crystal & system & functional & remark & initial-state Ge 2p core-level binding energy shift relative to the pristine crystal for an atom 1.7 Å from the defect center [eV] & initial-state Ge 2p BE shift vs. pristine bulk (one atom at 2.6 Å from the defect center, lower-valued of 2 distinct environments there) [eV] & initial-state ΔE$_{B}$(Ge 2p) w.r.t. perfect crystal (one atom at r = 2.6 Å from defect center, higher-valued of 2 site types at this r) [eV] & initial-state Ge 2p core-level binding energy shift relative to the pristine crystal for an atom 3.3 Å from the defect center [eV] & initial-state Ge 2p core-level binding energy shift relative to the pristine crystal for an atom 3.5 Å from the defect center [eV] & initial-state Ge 2p core-level binding energy shift relative to the pristine crystal for an atom 3.6 Å from the defect center [eV] \\
\hline
diamond-cubic Ge & S$_{\mathrm{Ge}}$-O$_{\mathrm{i}}$ pair, defect charge 0, lattice constants taken from experiment & r2SCAN meta-GGA & such values missed their lab check; one k-point can split like atoms by about 0.3 eV & 0.41 & -0.87 & 0.72 & 0.48 & -0.05 & -0.05 \\